Computed values

Task: estimate the DFT (PBEsol) result for a kink in the A-type step on the (111) surface of Pt (Fm3̄m) (modeled as a stepped and kinked (15 13 23) surface, not reconstructed, inter-kink distance = 12.5 Å, terrace width = 9.1 Å).
Answer: kink relaxation energy (unrelaxed minus relaxed) 86 meV and number of extra broken bonds per kink relative to the straight step (3.32 Å cutoff) 1

Q: What does DFT (PBEsol) give for a kink in the [001]-oriented step on the (110) surface of Mo (Im3̄m) (derived from the unreconstructed high-index (10 5 1̄) face with one kink every 7.8 Å and 6.6 Å wide terraces)?
A: The kink relaxation energy (unrelaxed minus relaxed) is 47 meV and the number of extra broken bonds per kink relative to the straight step (3.25 Å cutoff) is 1.